Simulation summary

With r2SCAN, we obtain for Ti₄C₃Bi [P2₁/m, No. 11] (remark: the magnetic order is undecided) a largest atomic magnetic moment of 0.20 Bohr magnetons, a saturation magnetization of 0.00 T, an absolute value of the spin polarization at E_F of 0.00 % and an energy of the lowest non-ferromagnetic order relative to the ferromagnetic state of -2 meV per magnetic atom.